Relaxed structures from a DFT study of an Al vacancy near the interface of pseudomorphic Al0.5Ga0.5N on GaN(0001)

They can include metastable forms and reference structures, such as a clean host or a free molecule. Learned potentials proposed many of the starting structures, and made any amorphous part.

A periodic cell (Al79Ga240N320, charge -2, net moment 1 μB), relaxed in HSE06:
639
Lattice="12.7344 11.0283 0 -12.7344 11.0283 0 0 0 25.6158" pbc="T T T"
N 0.001 1.839 0.726
N -4.779 4.594 0.683
N -1.591 4.596 0.728
N 1.588 4.594 0.682
N 4.777 4.596 0.719
N -6.37 7.35 0.682
N -3.183 7.352 0.727
N -0.004 7.351 0.682
N 3.184 7.354 0.725
N 6.365 7.352 0.673
N -11.142 10.11 0.725
N -7.962 10.107 0.681
N -4.775 10.109 0.725
N -1.595 10.107 0.68
N 1.592 10.111 0.725
N 4.772 10.109 0.679
N 7.96 10.112 0.722
N 11.14 10.109 0.678
N -9.555 12.865 0.682
N -6.367 12.868 0.719
N -3.186 12.866 0.673
N 0.002 12.867 0.722
N 3.181 12.866 0.68
N 6.368 12.868 0.725
N 9.548 12.866 0.681
N -4.779 15.622 0.669
N -1.591 15.624 0.715
N 1.589 15.622 0.678
N 4.777 15.624 0.726
N -3.183 18.382 0.715
N -0.002 18.38 0.677
N 3.185 18.381 0.725
Ga -3.19 3.673 1.335
Ga 0.004 3.679 1.348
Ga 3.179 3.674 1.33
Ga -4.781 6.43 1.335
Ga -1.588 6.436 1.349
Ga 1.586 6.431 1.333
Ga 4.781 6.436 1.34
Ga -9.547 9.193 1.347
Ga -6.373 9.187 1.333
Ga -3.179 9.194 1.347
Ga -0.006 9.188 1.333
Ga 3.188 9.194 1.345
Ga 6.362 9.186 1.328
Ga 9.554 9.191 1.341
Ga -11.139 11.95 1.347
Ga -7.963 11.945 1.33
Ga -1.599 11.946 1.328
Ga 4.769 11.944 1.333
Ga 7.963 11.95 1.346
Ga 11.136 11.944 1.333
Ga -4.771 11.952 1.34
Ga 1.595 11.951 1.345
Ga -6.362 14.708 1.339
Ga -3.19 14.703 1.323
Ga 0.002 14.708 1.341
Ga 3.177 14.702 1.333
Ga 6.371 14.707 1.348
Ga -4.781 17.458 1.323
Ga -1.59 17.464 1.338
Ga 1.585 17.459 1.331
Ga 4.779 17.464 1.348
Ga -0.006 20.215 1.331
N -3.186 3.675 3.296
N 0.001 3.677 3.304
N 3.181 3.675 3.292
N -4.778 6.432 3.296
N -1.591 6.434 3.304
N 1.589 6.432 3.294
N 4.777 6.435 3.296
N -9.55 9.192 3.302
N -6.37 9.189 3.294
N -3.182 9.191 3.301
N -0.002 9.189 3.294
N 3.184 9.192 3.3
N 6.364 9.19 3.289
N 9.552 9.192 3.296
N -11.142 11.948 3.302
N -7.961 11.946 3.292
N -4.774 11.949 3.297
N -1.594 11.946 3.289
N 1.593 11.949 3.3
N 4.773 11.947 3.293
N 7.96 11.949 3.301
N 11.14 11.947 3.294
N -6.366 14.706 3.294
N -3.186 14.704 3.284
N 0.001 14.706 3.296
N 3.181 14.703 3.293
N 6.368 14.706 3.304
N -4.778 17.461 3.284
N -1.59 17.463 3.294
N 1.59 17.461 3.291
N 4.777 17.462 3.303
N -0.002 20.218 3.291
Ga -0.002 1.837 3.933
Ga -4.775 4.596 3.937
Ga -1.593 4.595 3.933
Ga 1.593 4.596 3.934
Ga 4.776 4.595 3.927
Ga -6.367 7.353 3.936
Ga -3.185 7.352 3.933
Ga 0.001 7.354 3.936
Ga 3.183 7.352 3.928
Ga 6.369 7.353 3.929
Ga -11.145 10.109 3.932
Ga -7.959 10.111 3.934
Ga -4.777 10.11 3.929
Ga -1.591 10.111 3.933
Ga 1.59 10.11 3.932
Ga 4.776 10.11 3.933
Ga 7.957 10.108 3.928
Ga 11.142 10.109 3.933
Ga -9.55 12.867 3.933
Ga -6.368 12.868 3.927
Ga -3.183 12.869 3.929
Ga -0.002 12.867 3.928
Ga 3.183 12.867 3.935
Ga 6.365 12.865 3.933
Ga 9.551 12.866 3.936
Ga -4.774 15.625 3.928
Ga -1.594 15.623 3.925
Ga 1.591 15.624 3.933
Ga 4.773 15.623 3.933
Ga -3.186 18.38 3.925
Ga -0.001 18.381 3.931
Ga 3.181 18.38 3.932
N 0 1.838 5.891
N -4.776 4.595 5.893
N -1.593 4.595 5.891
N 1.592 4.596 5.89
N 4.776 4.595 5.884
N -6.367 7.352 5.892
N -3.184 7.352 5.891
N 0 7.353 5.892
N 3.182 7.354 5.885
N 6.367 7.354 5.883
N -11.143 10.11 5.889
N -7.959 10.11 5.89
N -4.776 10.108 5.885
N -1.592 10.109 5.888
N 1.591 10.11 5.889
N 4.775 10.111 5.888
N 7.958 10.11 5.884
N 11.143 10.11 5.888
N -9.551 12.867 5.889
N -6.368 12.868 5.884
N -3.183 12.867 5.883
N 0 12.867 5.883
N 3.183 12.867 5.891
N 6.366 12.866 5.89
N 9.551 12.866 5.892
N -4.775 15.625 5.88
N -1.592 15.624 5.879
N 1.592 15.624 5.888
N 4.775 15.623 5.89
N -3.184 18.382 5.879
N 0.001 18.382 5.885
N 3.183 18.381 5.889
Ga -3.184 3.675 6.529
Ga 0.001 3.676 6.528
Ga 3.186 3.677 6.525
Ga -4.776 6.434 6.529
Ga -1.592 6.434 6.528
Ga 1.593 6.435 6.527
Ga 4.776 6.435 6.521
Ga -9.552 9.191 6.528
Ga -6.367 9.192 6.527
Ga -3.184 9.192 6.527
Ga 0 9.192 6.528
Ga 3.183 9.191 6.527
Ga 6.368 9.191 6.525
Ga 9.549 9.189 6.525
Ga -11.142 11.947 6.528
Ga -7.958 11.949 6.525
Ga -4.775 11.948 6.521
Ga -1.592 11.95 6.525
Ga 1.589 11.949 6.528
Ga 4.774 11.947 6.529
Ga 7.958 11.945 6.529
Ga 11.143 11.946 6.529
Ga -6.364 14.707 6.526
Ga -3.184 14.707 6.524
Ga -0.003 14.705 6.525
Ga 3.181 14.705 6.528
Ga 6.365 14.703 6.529
Ga -4.774 17.462 6.524
Ga -1.593 17.462 6.521
Ga 1.59 17.462 6.527
Ga 4.774 17.461 6.528
Ga -0.001 20.218 6.527
N -3.183 3.675 8.484
N 0.001 3.676 8.486
N 3.183 3.676 8.478
N -4.775 6.433 8.484
N -1.592 6.433 8.486
N 1.592 6.434 8.482
N 4.772 6.436 8.471
N -9.551 9.191 8.485
N -6.367 9.19 8.482
N -3.184 9.19 8.483
N 0 9.19 8.482
N 3.182 9.192 8.483
N 6.367 9.194 8.474
N 9.55 9.194 8.476
N -11.141 11.948 8.486
N -7.959 11.947 8.478
N -4.776 11.944 8.471
N -1.59 11.947 8.474
N 1.589 11.949 8.484
N 4.774 11.949 8.482
N 7.958 11.946 8.486
N 11.144 11.948 8.483
N -6.364 14.707 8.48
N -3.183 14.706 8.47
N 0.001 14.704 8.476
N 3.183 14.706 8.482
N 6.366 14.704 8.486
N -4.774 17.463 8.47
N -1.59 17.464 8.468
N 1.592 17.462 8.48
N 4.775 17.461 8.485
N 0.001 20.22 8.48
Ga 0 1.837 9.124
Ga -4.775 4.595 9.12
Ga -1.592 4.594 9.123
Ga 1.596 4.597 9.12
Ga 4.776 4.6 9.114
Ga -6.367 7.354 9.12
Ga -3.184 7.353 9.123
Ga 0.002 7.354 9.12
Ga 3.186 7.353 9.123
Ga 6.37 7.353 9.119
Ga -11.145 10.108 9.124
Ga -7.957 10.112 9.12
Ga -4.775 10.112 9.123
Ga -1.591 10.115 9.122
Ga 1.59 10.111 9.124
Ga 4.778 10.108 9.122
Ga 7.958 10.103 9.128
Ga 11.141 10.107 9.123
Ga -9.546 12.869 9.122
Ga -6.363 12.866 9.114
Ga -3.183 12.87 9.118
Ga -0.007 12.87 9.128
Ga 3.182 12.868 9.122
Ga 6.365 12.863 9.124
Ga 9.551 12.864 9.122
Ga -4.764 15.631 9.133
Ga -1.594 15.626 9.123
Ga 1.587 15.624 9.122
Ga 4.772 15.622 9.123
Ga -3.183 18.379 9.123
Ga -0.004 18.379 9.121
Ga 3.179 18.379 9.123
N 6.356 7.359 11.049
N -3.185 12.855 11.049
N 0 1.838 11.081
N -4.773 4.595 11.075
N -1.594 4.592 11.081
N 1.596 4.597 11.074
N 4.771 4.601 11.064
N -3.186 7.348 11.081
N -6.365 7.352 11.075
N 0.001 7.351 11.074
N 3.177 7.354 11.079
N -11.143 10.111 11.081
N -7.955 10.111 11.075
N -4.778 10.104 11.079
N -1.589 10.108 11.072
N 1.586 10.111 11.08
N 4.775 10.115 11.072
N 7.956 10.105 11.081
N 11.146 10.113 11.072
N -9.543 12.871 11.077
N -6.365 12.86 11.064
N -0.008 12.868 11.081
N 3.182 12.87 11.075
N 6.364 12.864 11.081
N 9.553 12.866 11.076
N -4.761 15.633 11.076
N -1.586 15.633 11.056
N 1.594 15.626 11.072
N 4.774 15.622 11.08
N -3.174 18.384 11.056
N 0.007 18.386 11.072
N 3.183 18.38 11.08
Ga -3.186 3.671 11.72
Ga 0.005 3.678 11.709
Ga 3.192 3.682 11.724
Ga -4.778 6.431 11.72
Ga -1.589 6.434 11.71
Ga 1.593 6.434 11.722
Ga 4.788 6.441 11.708
Ga -9.548 9.192 11.709
Ga -6.367 9.19 11.722
Ga -3.179 9.193 11.709
Ga -0.004 9.19 11.722
Ga 3.186 9.195 11.71
Ga 6.364 9.177 11.735
Ga 9.552 9.176 11.725
Ga 4.769 11.946 11.722
Ga 7.96 11.94 11.713
Ga 11.142 11.942 11.722
Ga -11.135 11.951 11.712
Ga -7.95 11.951 11.724
Ga -4.763 11.956 11.708
Ga -1.606 11.954 11.734
Ga 1.585 11.954 11.713
Ga -6.339 14.722 11.665
Ga -0.014 14.714 11.725
Ga 3.175 14.706 11.722
Ga 6.368 14.703 11.71
Ga -1.599 17.459 11.714
Ga 1.584 17.46 11.721
Ga 4.776 17.462 11.71
Ga -0.005 20.216 11.722
Ga -3.176 14.703 11.781
Ga -4.774 17.471 11.781
N -3.002 14.543 13.62
N -6.61 14.564 13.567
N -4.824 17.704 13.62
N -3.214 3.659 13.687
N 0.028 3.698 13.663
N 3.137 3.663 13.69
N -4.806 6.411 13.687
N -1.561 6.446 13.664
N 1.561 6.415 13.688
N 4.795 6.47 13.662
N -9.519 9.205 13.663
N -6.395 9.166 13.689
N -3.15 9.192 13.664
N -0.024 9.154 13.687
N 3.204 9.219 13.664
N 6.299 9.231 13.691
N 9.607 9.251 13.665
N -7.992 11.911 13.69
N -4.735 11.946 13.662
N -1.595 11.869 13.69
N 11.123 11.945 13.688
N -11.106 11.968 13.665
N 1.622 11.967 13.665
N 4.734 11.951 13.688
N 7.989 11.973 13.664
N 0.076 14.727 13.665
N 3.166 14.696 13.688
N 6.401 14.724 13.663
N -1.555 17.485 13.659
N 1.567 17.45 13.687
N 4.809 17.48 13.664
N -0.022 20.208 13.688
Ga 0.009 1.844 14.282
Al -4.776 4.592 14.268
Ga -1.591 4.594 14.282
Al 1.585 4.597 14.271
Ga 4.748 4.646 14.317
Al -6.368 7.349 14.269
Ga -3.181 7.347 14.283
Al 0.002 7.344 14.271
Ga 3.187 7.366 14.284
Al 6.383 7.379 14.264
Ga -11.138 10.111 14.282
Al -7.961 10.098 14.271
Ga -4.764 10.105 14.284
Al -1.583 10.086 14.274
Ga 1.587 10.117 14.281
Al 4.759 10.132 14.273
Ga 7.962 10.097 14.271
Al 11.148 10.118 14.27
Ga -6.338 12.817 14.317
Al -9.543 12.869 14.271
Al -3.155 12.869 14.264
Ga -0.013 12.879 14.271
Al 3.174 12.877 14.268
Ga 6.369 12.866 14.28
Al 9.55 12.863 14.267
Ga -1.624 15.608 14.269
Al 1.597 15.627 14.27
Ga 4.782 15.625 14.282
Ga -3.214 18.365 14.269
Al -0.013 18.376 14.266
Ga 3.183 18.38 14.282
N 0.031 1.858 16.243
N -4.808 4.575 16.166
N -1.565 4.61 16.242
N 1.553 4.577 16.169
N -6.399 7.33 16.167
N -0.034 7.328 16.169
N -3.156 7.363 16.243
N 3.206 7.373 16.246
N 6.317 7.353 16.17
N -11.111 10.127 16.242
N -7.993 10.083 16.168
N -4.747 10.118 16.245
N -1.622 10.075 16.173
N 1.615 10.127 16.243
N 4.731 10.104 16.172
N 7.986 10.13 16.238
N 11.116 10.099 16.169
N -9.583 12.847 16.169
N -3.211 12.824 16.17
N 9.519 12.849 16.166
N 0.027 12.882 16.239
N 3.147 12.854 16.167
N 6.394 12.886 16.241
N -1.554 15.643 16.241
N 1.566 15.608 16.169
N 4.807 15.641 16.243
N -3.149 18.407 16.241
N -0.03 18.365 16.166
N 3.214 18.396 16.242
N 4.788 4.617 16.257
N -6.342 12.867 16.256
N -4.831 15.593 16.458
Ga -3.194 3.668 16.808
Al 0.004 3.679 16.806
Ga 3.172 3.672 16.814
Ga -4.786 6.426 16.808
Al -1.587 6.434 16.805
Ga 1.585 6.428 16.81
Al 4.789 6.444 16.81
Al -9.547 9.191 16.804
Ga -6.375 9.185 16.809
Al -3.178 9.19 16.806
Ga -0.009 9.182 16.81
Al 3.186 9.197 16.805
Ga 6.356 9.184 16.802
Al 9.554 9.185 16.793
Ga -7.968 11.938 16.814
Ga -1.605 11.942 16.803
Ga 4.761 11.947 16.808
Al 7.963 11.946 16.799
Ga 11.134 11.942 16.807
Al -11.136 11.95 16.804
Al -4.76 11.954 16.81
Al 1.59 11.955 16.799
Al -6.354 14.712 16.828
Ga -3.221 14.712 16.76
Al -0.006 14.712 16.793
Ga 3.171 14.703 16.808
Al 6.372 14.706 16.803
Ga -4.788 17.428 16.759
Al -1.6 17.458 16.791
Ga 1.576 17.457 16.805
Al 4.779 17.464 16.804
Ga -0.012 20.211 16.805
N 0.028 3.696 18.702
N -1.56 6.451 18.702
N 4.803 6.454 18.709
N -9.52 9.205 18.701
N -3.151 9.204 18.703
N 3.214 9.212 18.703
N 9.587 9.221 18.696
N -11.113 11.965 18.701
N -4.744 11.961 18.709
N 1.626 11.966 18.699
N 7.991 11.971 18.698
N -6.392 14.69 18.743
N 0.043 14.722 18.697
N 6.401 14.725 18.7
N -1.557 17.483 18.698
N 4.809 17.48 18.701
N -3.218 3.659 18.77
N 3.134 3.654 18.775
N -4.809 6.413 18.77
N 1.557 6.414 18.772
N -6.401 9.168 18.771
N -0.031 9.167 18.773
N 6.328 9.185 18.771
N -8.003 11.915 18.775
N -1.618 11.917 18.771
N 4.741 11.935 18.771
N 11.11 11.934 18.77
N -3.183 14.663 18.784
N 3.154 14.688 18.771
N 1.56 17.444 18.77
N -4.811 17.485 18.783
N -0.032 20.202 18.769
Al -4.784 15.619 19.218
Ga 0.007 1.843 19.335
Al -4.783 4.591 19.335
Ga -1.587 4.599 19.337
Al 1.58 4.591 19.337
Ga 4.769 4.598 19.346
Al -6.375 7.348 19.335
Al -0.006 7.347 19.337
Ga -3.177 7.356 19.337
Ga 3.192 7.358 19.336
Al 6.366 7.355 19.331
Ga -11.138 10.112 19.334
Al -7.969 10.1 19.337
Ga -4.768 10.114 19.336
Al -1.597 10.104 19.334
Ga 1.598 10.116 19.334
Al 4.768 10.11 19.333
Ga 7.966 10.112 19.327
Al 11.134 10.106 19.33
Al -9.56 12.861 19.336
Ga -6.369 12.86 19.346
Al -3.183 12.865 19.331
Ga 0.004 12.873 19.328
Al 3.175 12.865 19.333
Ga 6.374 12.87 19.333
Al 9.543 12.862 19.333
Ga -1.589 15.622 19.322
Al 1.583 15.619 19.33
Ga 4.782 15.627 19.335
Ga -3.184 18.386 19.321
Al -0.013 18.374 19.329
Ga 3.187 18.382 19.334
N -4.812 4.574 21.23
N 1.551 4.575 21.233
N -6.403 7.329 21.23
N -0.038 7.33 21.232
N 6.322 7.338 21.232
N -7.997 10.084 21.232
N -1.628 10.084 21.231
N 4.736 10.093 21.23
N 11.107 10.092 21.227
N -9.589 12.845 21.232
N -3.22 12.835 21.233
N 3.147 12.847 21.229
N 9.514 12.847 21.229
N -4.815 15.602 21.181
N 1.557 15.603 21.228
N -0.034 18.362 21.227
N 0.029 1.856 21.3
N -1.564 4.612 21.301
N 4.792 4.617 21.311
N -3.155 7.366 21.301
N 3.207 7.373 21.301
N -11.113 10.127 21.299
N -4.747 10.12 21.302
N 1.619 10.128 21.299
N 7.988 10.129 21.296
N -6.341 12.871 21.311
N 0.03 12.883 21.297
N 6.396 12.885 21.299
N -1.557 15.644 21.298
N 4.806 15.641 21.299
N -3.15 18.403 21.297
N 3.213 18.396 21.299
Al -6.356 14.711 21.837
Ga -3.205 14.705 21.827
Ga -4.787 17.444 21.827
Ga -3.196 3.669 21.864
Al 0.003 3.678 21.867
Ga 3.171 3.67 21.866
Ga -4.787 6.426 21.865
Al -1.588 6.435 21.867
Ga 1.58 6.428 21.864
Al 4.777 6.439 21.864
Al -9.548 9.191 21.865
Ga -6.379 9.183 21.864
Al -3.179 9.192 21.866
Ga -0.011 9.184 21.863
Al 3.186 9.195 21.864
Ga 6.356 9.184 21.858
Al 9.554 9.191 21.859
Al -11.139 11.949 21.866
Ga -7.971 11.939 21.866
Al -4.77 11.947 21.864
Ga -1.604 11.942 21.859
Ga 4.763 11.942 21.862
Al 7.962 11.949 21.863
Ga 11.131 11.94 21.862
Al 1.593 11.952 21.863
Al 0 14.709 21.859
Ga 3.171 14.699 21.861
Al 6.371 14.707 21.865
Al -1.59 17.464 21.856
Ga 1.578 17.455 21.86
Al 4.779 17.463 21.866
Ga -0.012 20.212 21.859
N -6.332 14.725 23.747
N -3.219 3.657 23.825
N 0.033 3.696 23.764
N 3.146 3.655 23.827
N -4.811 6.413 23.826
N 1.556 6.413 23.826
N -1.558 6.453 23.764
N 4.807 6.456 23.762
N -9.517 9.21 23.763
N -6.403 9.169 23.826
N -3.149 9.208 23.763
N -0.035 9.17 23.825
N 3.217 9.212 23.762
N 6.332 9.174 23.822
N 9.585 9.213 23.758
N -7.997 11.926 23.827
N -1.625 11.926 23.823
N 4.741 11.929 23.823
N 11.107 11.929 23.824
N -11.11 11.967 23.763
N -4.741 11.964 23.762
N 1.627 11.968 23.761
N 7.993 11.97 23.761
N -3.22 14.685 23.806
N 0.036 14.724 23.759
N 3.149 14.685 23.823
N 6.401 14.725 23.762
N -4.811 17.441 23.806
N 1.557 17.442 23.822
N -1.556 17.483 23.757
N 4.81 17.481 23.763
N -0.035 20.2 23.822
Ga 0.004 1.84 24.389
Al -4.78 4.593 24.399
Ga -1.588 4.598 24.39
Al 1.587 4.593 24.398
Ga 4.783 4.597 24.378
Al -6.372 7.35 24.398
Al 6.366 7.349 24.385
Ga -3.18 7.355 24.39
Al -0.005 7.35 24.398
Ga 3.188 7.356 24.387
Ga -11.14 10.111 24.387
Al -7.964 10.107 24.397
Ga -4.771 10.112 24.388
Al -1.596 10.108 24.395
Ga 1.596 10.113 24.387
Al 4.771 10.108 24.395
Ga 7.963 10.112 24.384
Al 11.137 10.107 24.394
Al -9.556 12.864 24.398
Ga -6.362 12.873 24.378
Al -3.188 12.868 24.385
Ga 0.004 12.87 24.384
Al 3.179 12.865 24.396
Ga 6.371 12.869 24.387
Al 9.546 12.864 24.397
Al -4.779 15.622 24.38
Ga -1.592 15.625 24.373
Al 1.586 15.621 24.394
Ga 4.779 15.626 24.388
Ga -3.183 18.381 24.373
Al -0.006 18.378 24.392
Ga 3.187 18.383 24.387
